gas-phase dissociative ionization e⁻ + InMe2I → InMeI⁺ + CH3 + 2 e⁻ by ωB97M-V//ωB97X-D3(BJ) (remark: not checked against measurements) => minimum energy thermochemically required for the reaction at 0 K 9.32 eV
wurtzite ZnO [P63mc], P on Zn's site, charge +3 by r2SCAN => P displacement from the ideal lattice site 0.03 angstrom
gas-phase reaction PdCp2 + H2O → PdCp(OH) + CpH by PBE0-D3(BJ) (remark: not checked against measurements; a ground state's spin is unsure) => ΔH(298 K) of reaction 127.8 kJ/mol, reaction entropy at 298 K and 1 bar 36 J/(mol K)
the reaction SiClI3* → SiI3* + Cl* on Ni/Si-terminated NiSi(111) by harmonic transition-state theory on RPBE//rev-vdW-DF2 (remark: the path may rise further; a lower path, on which other bonds change too, may exist; only an estimate, as no saddle converged; the reactant is unbound in this method, so this means little) => log₁₀ of the forward rate constant k_f (s⁻¹) at 200 °C 6.0, log₁₀ of the forward rate constant k_f (s⁻¹) at 300 °C 7.2, log₁₀ of the forward rate constant k_f (s⁻¹) at 400 °C 8.0
amorphous indium zinc oxide with an atomic In:Zn ratio of 1:2, O atom (bonded to 1 In and 3 Zn; 3.41 Å from the defect) at interstitial H (charge +1; as a hydroxyl; nearest metals Zn at 2.3 Å, In at 2.6 Å, In at 2.8 Å, In at 2.9 Å and Zn at 3.2 Å) by HSE06 on r2SCAN geometries (remark: such values missed their lab check; a learned potential made the glass) => C_Q(¹⁷O) -4.61 MHz
interstitial C at the metastable form of the coincidence interface of Al3Sc(111) with N-terminated wurtzite AlN(000-1), areal solute density 1/1.16 nm⁻², commensurate 4:13 surface cells, θ = 13.9°, ε(AlN) = 3.2%, 3.2% by r2SCAN (remark: not checked against measurements; an idealized interface, with no sites tried inside the AlN; the clean interface may be only metastable; the conductor would break within itself first; the fracture surfaces are metastable) => bulk-to-free-surface segregation energy of an interstitial solute, bulk Al3Sc to Al3Sc fracture surface (negative ⇒ segregation favoured) -1.57 eV
homogeneous gas reaction in which MoO2I2 and Si2H6 swap ligands to yield MoH(O)2I and SiH3SiH2I by r2SCAN-D4//ωB97X-D3(BJ) (remark: not checked against measurements) => activation enthalpy ΔH‡ at 298 K for the singlet pathway from isolated reactants 111.9 kJ/mol
gaseous V(NEtMe)2, name: bis(ethylmethylamido)vanadium by binary-encounter-Bethe (BEB) theory on Hartree-Fock orbitals with an ωB97M-V threshold (remark: not checked against measurements; Hartree-Fock's electronic state may differ from DFT's) => electron-impact ionisation rate coefficient for Maxwellian electrons at kT = 2 eV 1.2e-15 m³/s, electron-impact ionisation rate coefficient for Maxwellian electrons at kT = 3 eV 6.8e-15 m³/s, electron-impact ionisation rate coefficient for Maxwellian electrons at kT = 5 eV 3.6e-14 m³/s, electron-impact ionisation rate coefficient for Maxwellian electrons at kT = 10 eV 1.7e-13 m³/s
gaseous RhCp(NCMe), name: (acetonitrile)(cyclopentadienyl)rhodium by binary-encounter-Bethe (BEB) theory on Hartree-Fock orbitals with an ωB97M-V threshold (remark: not checked against measurements; Hartree-Fock's electronic state may differ from DFT's) => electron-impact ionisation rate coefficient for Maxwellian electrons at kT = 2 eV 2.3e-15 m³/s, electron-impact ionisation rate coefficient for Maxwellian electrons at kT = 3 eV 1.1e-14 m³/s, electron-impact ionisation rate coefficient for Maxwellian electrons at kT = 5 eV 4.7e-14 m³/s, electron-impact ionisation rate coefficient for Maxwellian electrons at kT = 10 eV 1.9e-13 m³/s
titanium mononitride (TiN) [#225], cleavage along the (111) plane, cleaved between atomic layers 1.22 Å apart, one surface N-terminated and the other Ti-terminated by r2SCAN+rVV10 on r2SCAN geometries (remark: not checked against measurements; r2SCAN probably overstates the clean faces' magnetism) => Griffith work of fracture after relaxation in a 1×1 in-plane cell (both fracture surfaces together) 7.72 J m-2, unrelaxed work of separation (both surfaces combined) 11.16 J m-2, σ_max of the rigid traction–separation curve (estimated at the r²SCAN peak position) 69.4 GPa
bare Pt(111) surface, one impact of a neutral 14.3 eV Xe atom, angle to normal: 45°, impact parameters: 1.40 Å and 1.12 Å (two top-layer Pt atoms), slab temperature: 0 K by r2SCAN molecular dynamics (remark: not checked against measurements; one trajectory, not a mean) => kinetic energy of the scattered Xe 6.98 eV, kinetic energy of reflected xenon normalised to its impact energy (E/E_0) 48.8 %, θ_out of reflected Xe w.r.t. the surface normal 46 °, total scattering angle of reflected Xe with respect to the incident beam direction 89 °
C2CoLu [#38], r2SCAN-relaxed structure, a < b < c by HSE06 + Boltzmann transport with a constant mean free path (remark: not checked against measurements) => Δρ_⊥/ρ_0 (orbital, averaged over three axes, Bλ = 100 T·nm) 1.3 %, Δρ_⊥/ρ_0 (orbital, averaged over three axes, Bλ = 1000 T·nm) 40 %, ordinary (orbital) longitudinal magnetoresistance averaged over three axes at a field–mean-free-path product of 100 T nm 0.50 %, ordinary (orbital) longitudinal magnetoresistance averaged over three axes at a field–mean-free-path product of 1000 T nm 11 %
Rh [Fm-3m], step along [010] on the (100) surface, unreconstructed, one layer high, from the vicinal (701) surface with terraces 13.2 Å wide by r2SCAN+rVV10 on rescaled PBEsol geometries (remark: this method missed its lab check; run without spin, though a magnetic state lies lower) => step energy per repeat unit along the edge 450 meV, step line energy 118.5 meV/Å
SeTa2 [#129], r2SCAN-relaxed structure by PBEsol + Boltzmann transport with a constant mean free path (remark: the same calculation in r2SCAN missed its lab check; without dispersion, so weakly bound layers or chains may lie too far apart; the mean Hall coefficient's sign depends on the scattering that is assumed; so anisotropic that a polycrystal's value can lie far from the mean) => ordinary R_H at 295 K (H ∥ a, low-field limit, negative if electron-like) -5.61 ×10⁻¹⁰ m³/C, weak-field ordinary Hall constant at 295 K for a c-axis field (positive if hole-like) -2.07 ×10⁻¹⁰ m³/C, ordinary Hall effect (OHE) coefficient averaged over orientations at 295 K (weak field, negative for electrons) -4.43 ×10⁻¹⁰ m³/C
N on O's site in amorphous In-Zn oxide (In:Zn = 2:1), at an O site originally bonded to Zn at 2.07 Å, Zn at 2.10 Å, In at 2.17 Å, In at 2.32 Å by HSE06 (relaxed in HSE06) (remark: a learned potential made the glass; not checked against measurements, and a related check on crystals missed; one site in one model) => effective correlation energy U -0.03 eV
aqueous complex formation ([Ce(HO2)2(H2O)5]^2+ + HO2^- = [Ce(HO2)3(H2O)4]^+ + H2O), ligand, in any protonation state: peroxide by ωB97M-V/C-PCM//B3LYP-D4 with no outer waters (remark: the same calculation in ωB97M-V/SMD missed its lab check) => log K for binding at 25 °C 32.2
copper (Cu) [#225], [11-2] shear on (111) at fixed hydrostatic p = 8 GPa, other σ_ij relaxed, σ and ε taken with respect to the unsheared state at p by r2SCAN => smallest copper–copper separation at maximum stress between atoms that were neighbours at zero strain 2.45 angstrom, maximum Cu-Cu distance at maximum stress among pairs that are neighbors at zero strain 2.62 angstrom
an isolated pair of neutral Na and Pb atoms, lowest electronic state found, relative to the separate atoms by scalar-relativistic ωB97M-V (remark: not checked against measurements; lacks spin-orbit coupling, which matters here) => E_int at R = 2.6 Å -0.808 eV
low-density non-crystalline InGaZnO4 (mass density 4.75 g/cm³), Zn atom (bonded to 4 O at 1.92 to 2.07 Å), defect-free, melt-quenched sample 4 by r2SCAN (remark: such values missed their lab check; a learned potential made the glass) => electric quadrupole interaction constant C_Q(⁶⁷Zn) 33.1 MHz, asymmetry parameter η of the electric field gradient tensor 0.68
corundum (aluminum oxide), Cu interstitial (Cu_i), ground-state configuration along the migration path by PBEsol (remark: not checked against measurements) => V_rel (q = +2, E_F = VBM) 11.9 Å^3, charge-state +2 relaxation volume, Fermi level pinned to the conduction band edge 28.3 Å^3
amorphous indium gallium oxide with an atomic In:Ga ratio of 1:2, O atom (bonded to 3 Ga; 3.27 Å from the defect) at an O vacancy holding two H (charge +2; as one H on metal and a hydroxyl; the missing O was bonded to 4 Ga; nearest metals Ga at 1.8 Å, Ga at 2.0 Å, Ga at 2.2 Å, Ga at 2.2 Å and Ga at 3.3 Å) by r2SCAN (remark: not checked against measurements; a learned potential made the glass; without the cell's charged background, about 0.2 eV higher per unit of positive charge; with the core hole its sign may differ) => initial-state contribution to the O 1s binding energy shift from the average over O atoms in the defect-free film -0.10 eV, change in the atom's initial-state O 1s binding energy on introducing the defect 0.04 eV
CuAu-type As2GaIn, Ga on the As site (Ga_As), In and Ga in alternate (001) planes (the real alloy is mostly random), charge 0, atom: As with 2 Ga at 2.50 to 2.51 Å and 2 In at 2.68 to 2.74 Å, 3.9 Å from the defect by r2SCAN => QTAIM atomic charge of As in the ground state -0.66 e, shift in the QTAIM atomic charge of As from its value in the defect-free crystal 0.03 e
hydrogenated amorphous silicon carbonitride (SiCN:H) with 39% H (modelled as Si36N22C28H54), reaction Si-CH3 + HF → Si-F + CH4 of one molecule with one Si-CH3 bond, at one 1.86 Å bond picked as typical, with the attacked Si bonded to 3 N and 1 C, and the leaving C to 3 H and 1 Si at angles of 109°, 112° and 113° to the bond by PBE0-D3(BJ) on r2SCAN+rVV10 geometries (remark: barely checked against measurements; the glass is a bond-switching model; probably about 0.2 eV too low, to judge by coupled cluster on molecules) => transition-state energy relative to the gas-phase molecule and pristine glass 1.54 eV, activation energy E_a from the lowest-energy pre-reaction state at the bond 1.97 eV
surface decomposition of SiI3* to SiI2* + I* on the Si termination of tetragonal-phase WSi2(112) by harmonic transition-state theory on optB88-vdW//rev-vdW-DF2 (remark: the same calculation in rev-vdW-DF2 missed its lab check on barriers; a pose with a barely broken bond is lower) => log10 of the reverse rate constant in s⁻¹ at 300 °C, per site at unit coverages 5.8